First-principles data

With r2SCAN+rVV10, we obtain for GaAs(100) (F-43m) with a NbSb2(001) (C2/m) overlayer a shortest interfacial contact distance of 2.46 Å.